Calculated properties

formula  space group  theory  hole effective mass (harmonic mean over directions) [m_e]
Au1 K3 Na2 O2 Te1  P-4m2  LDA  1.199